HSE06 gives Sc on C's site in C (space group Fd-3m) (charge 0, spin 1/2, about Cs symmetry, nucleus: C with 4 C at 1.52 to 1.55 Å, 2.23 Å from the atom with the most spin, mean of 2 alike) an isotropic ¹³C hyperfine coupling constant of 29.7 MHz, a ¹³C anisotropic hyperfine parameter b (A∥ = a + 2b) of 3.77 MHz, a ∫(ρ↑ − ρ↓) dV over the atom's Voronoi cell of 0.030 electrons, a s contribution to the site's PAW-sphere spin magnetisation of 0.004 electrons and a PAW-sphere p spin population of the atom of 0.018 electrons.

DD-PBE0 on HSE06 geometries gives O on C's site next to Si on C's site in 4H-SiC (space group P63mc) (4H polytype, charge +1, spin 1/2, on the hexagonal site of C and the quasi-cubic site of C, about Cs symmetry, nucleus: C with 4 Si at 1.87 to 1.88 Å, 1.87 Å from the atom with the most spin) (remark: this charge is never the stable one) an isotropic ¹³C hyperfine coupling constant of 8.53 MHz, a ¹³C anisotropic hyperfine parameter b (A∥ = a + 2b) of 3.66 MHz and a ∫(ρ↑ − ρ↓) dV over the atom's Voronoi cell of 0.042 electrons.